## RbMnC₃N₃ (space group Fm-3m)
DFT-LDA results
density of states within about 0.4 eV of the Fermi energy: 0.245 states/eV per atom
spin polarization ratio near the Fermi energy: -80.72 %
maximum atom-resolved spin moment: 1.379 μ_B